First-principles data

Compound, Symmetry, Theory, Result
MnSe2O5, C2/c, r2SCAN+U, mean Mn on-site force constant 125 N/m; mean Se on-site force constant 518 N/m; mean O on-site force constant 217 N/m
Sr3Se2S, P-3m1, r2SCAN+rVV10, mean Sr on-site force constant 80 N/m; mean Se on-site force constant 79 N/m; mean S on-site force constant 74 N/m